Computed values

When In4BP5 (space group R3m) is calculated with PET-OMat-S (machine-learned potential), the C44 is 29.70 GPa, the Voigt-Reuss-Hill Poisson ratio ν_VRH is 0.347, the empirical-model Hv is 3.316 GPa, the longitudinal sound velocity vl (polycrystalline) is 4.609 km/s, the vt (polycrystal) is 2.230 km/s and the Debye temperature from elastic constants is 260.5 K.

We ran r²SCAN+D3(BJ) on ZrSe₂ (space group R3m) (with the lattice vectors of MoSe₂) and found that its lowest ω_opt(Γ) (< 0 if imaginary) is 75.84 cm⁻¹.

When GaAl2P3 (space group P3m1) is calculated with rSCAN, the atomic volume is 20.5 A^3/atom.

We ran GGA-PBEsol on TaRhPtMn (space group I4̄m2) and found that its atomic volume is 14.4 A^3/atom.